RPBE on rescaled r²SCAN geometries predicts that a free-standing 1.13 nm thick (11-20) film of MoP [P-6m2] (7 atomic layers, with 5.6 F atoms/nm² adsorbed in an ordered layer on the top face, 300 K, current along [0001]) (remark: not checked against measurements; functionals differ widely on its moments) has a width-normalised ballistic conductance for a chemical potential shift of -0.2 eV of 9.07 G₀/nm, a width-normalised ballistic conductance for a chemical potential shift of -0.1 eV of 7.52 G₀/nm, a width-normalised ballistic conductance for a chemical potential shift of +0.1 eV of 8.40 G₀/nm and a width-normalised ballistic conductance for a chemical potential shift of +0.2 eV of 7.02 G₀/nm.
r²SCAN + T-matrix and Boltzmann transport predicts that K on Si's site in 4H-SiC [P63mc] (4H polytype, quasi-cubic (k) Si site, charge +1, 2 unpaired electrons, no free-carrier scattering, 1e20 defects/cm³, averaged over directions) (remark: this method missed its lab check on dopants that give free carriers; leaves out scattering by the defect's spin or reorientation) has a κ_L (300 K, defect mass perturbation only) of 378 W/m·K.
r²SCAN molecular dynamics gives one impact of a neutral 25 eV Xe atom on clean TiN(100) (normal incidence, impact line 1.08 Å from a top N atom and 1.12 Å from a Ti atom 0.2 Å below the top, slab at 0 K, at peak force on the projectile) (remark: one trajectory, not a mean) a force on the incident particle of 22.7 eV/Å, a distance from the impinging particle to its closest titanium neighbor of 2.04 Å, a projectile depth coordinate measured from the host's highest atom (positive into the solid) of -1.26 Å and an E_kin of the projectile of 10.19 eV.
r²SCAN+rVV10 gives the band of the bend of CH bonded to two C and Hf (the 4th highest in wavenumber of 5 such; 2 modes per cell) at the reacting site after the step O-Hf(C5H5)(NMe2)(OH)* + H2O → O-Hf(C5H5)(OH)2* + HNMe2 (earlier: HfCp(NMe2)3 binds at O-H and loses NMe2 as HNMe2, then H2O replaces the grafted group's NMe2 with OH, releasing HNMe2) on (101) surface of α-cristobalite SiO2 with 4.9 Q³ silanols/nm² (cell covering 1.6 square nanometres) (remark: such values missed their lab check in r2SCAN+rVV10; the product may have lower forms) a min. harmonic freq. in the band of 907 cm⁻¹ and a highest harmonic frequency in the band of 920 cm⁻¹.
hybrid DFT (HSE06) gives a defect pair of scandium at the hafnium position and tantalum at the hafnium position in ordered Hf0.5Zr0.5O2 [Pc] (ordered alloy, ground-state structure in each charge state) (remark: not checked against measurements) a relaxation volume in charge state 0 of -3.2 Å³, a dE_f/dε for biaxial strain in the (001) plane, tension positive, q = 0 of 59 meV/% and a formation energy change per unit tensile strain under [100] uniaxial stress, defect charge 0 of 12 meV/%.
RPBE ΔSCF on r²SCAN+rVV10 geometries gives a C atom (bonded to H, C and 2 Co) of intact adsorbed dicobalt hexacarbonyl tert-butylacetylene on uncovered, distorted (100) face of TaN in its cubic phase (adsorbed at an areal density of 0.65/nm²) (remark: not checked against measurements; the thin slab distorts; the surface is metastable, as it has a lower form; a lower magnetic state wasn't used; partly dissociated, with a bond stretched by over 18%; the slab is probably too thin, so it may be 0.4 eV off) a core-level C 1s binding-energy shift (relative to C bonded to H, C and 2 Co in gaseous CCTBA, after adding the adsorbate-free surface's work function) of -3.35 eV.
optB88-vdW on rev-vdW-DF2 geometries gives an ordered monolayer of the thiol C6H6S (R-SH → RS* + H*, R = phenyl, H* on a surface anion) on bare tetragonal SrTiO3(001), TiO2-ended (remark: not checked against measurements; a small difference, which magnifies errors; at one density or more, not every molecule is bonded to the surface; at one density or more, protons moved, so the layer isn't quite the equation's product) a differential reaction energy per molecule from 3.30 to 4.95 molecules/nm² (negative = favorable) of -0.9 eV.
hybrid DFT (HSE06) gives Al on Si's site with added H near the interface of nitrided SiO2 on 4H-SiC(11-20) (2.1 Å on the 4H-SiC side of interface 1) (remark: one site in one model; shallow levels aren't counted; its depth differs with its charge) an energetically favoured defect charge q throughout the energy gap of 4H-SiC of 0.00 e.